Calculated properties

GGA-PBE run on Ta4C3N (Fmm2, no. 42) (remark: doubtful: it includes the strain energy of another functional's geometry) finished: energy of mixing from TaC and TaN in the P-6m2 structure = -22.62 meV/atom
GGA-PBE run on Ta2CN (Imm2, no. 44) (remark: doubtful: it includes the strain energy of another functional's geometry) finished: energy of mixing from TaC and TaN in the P-6m2 structure = -40.04 meV/atom